Simulation summary

According to HSE, oxygen vacancy (V_O) close to the interface between amorphous HfO2 and amorphous In3GaZn2O8 (z = 4.4 Å into a-HfO2 (z = 0 at interface 1), bonding neighbors: 3 Hf) (remark: one site in one model; one charge is only metastable; the glass itself may hold the carrier; this method missed its lab check) has a thermodynamic transition level ε(+1/0) relative to the valence band maximum of amorphous In3GaZn2O8 of 3.08 eV, a separation between the amorphous In3GaZn2O8 conduction-band edge and the +1/0 trap level, EC − Et of -0.82 eV, a thermodynamic transition level ε(+1/0) relative to the valence band maximum of amorphous HfO2 of 3.54 eV and a separation between the amorphous HfO2 conduction-band edge and the +1/0 trap level, EC − Et of 2.01 eV.
At the HISS level, complex of one oxygen vacancy and 2 hydrogen atoms near the a-Al2O3/a-In3GaZn2O8 interface (0.4 angstroms inside the Al2O3 (amorphous) from interface 1) (remark: one site in one model; a metastable level in HSE06; the passivant doesn't stay bonded at the defect; the same calculation in HSE06 missed its lab check) shows a thermodynamic transition level ε(+3/+2) relative to the valence band maximum of amorphous In3GaZn2O8 of 1.08 eV.